At the LAK on r²SCAN geometries level, an O atom (bonded to 1 In and 3 Zn; 2.88 Å from the defect) at interstitial H (charge -1; as H on metal; nearest metals Zn at 1.6 Å, Zn at 1.7 Å, In at 3.3 Å, Zn at 3.4 Å and Zn at 3.4 Å) in reduced-density amorphous InGaZnO4 (ρ = 5.24 g cm⁻³) (remark: such values missed their lab check; a learned potential made the glass; usually not the lowest form at this charge) shows a quadrupole coupling C_Q of ¹⁷O of 3.05 MHz.